When the reaction Si-O + H2S → Si-SH + H-O of one molecule with one Si-O bond in fluorosilicate glass (SiOF) with 7 atomic percent fluorine (model composition Si36F8O68) (transition state for attack on a representative 1.62 Å Si–O bond, attacked Si coordinated by 4 O, leaving O by 2 Si at 142° to that bond) is calculated with r²SCAN+rVV10 (remark: the glass is a bond-switching model), the net atomic charge on the attacked Si (Bader) is 3.20 e, the AIM charge on the departing oxygen atom is -1.54 e, the AIM charge on the sulfur atom from the reactant molecule is -0.49 e and the Bader charge of the transferred hydrogen is 0.52 e.